1. low quartz (SiO₂), pair made of Cu at an interstitial site and a Sn dopant on a Si site, charge +2, spin 1/2, about C1 symmetry, nucleus: O with 2 Si at 1.68 Å and 1 Cu at 1.91 Å, 1.91 Å from the atom with the most spin: HSE06 p-projected spin magnetization within the atom's PAW sphere 0.038 electrons
2. monoclinic HfO2 (P21/c), Mg on Hf's site next to Sn on Hf's site, charge -1, spin 1/2, about C1 symmetry, nucleus: O with 1 Hf at 2.17 Å, 1 Mg at 2.17 Å and 1 Sn at 2.21 Å, with the most spin: HSE06 (remark: this charge is never the stable one) p-projected spin magnetization within the atom's PAW sphere 0.690 electrons